the Σ11(113) grain boundary in silver with co-segregated beryllium and yttrium was studied in PBE, where its work of separation per unit area equals 1.63 J/m^2, its E_seg of the least bound solute equals -0.335 eV and its GB expansion equals 0.850 Å.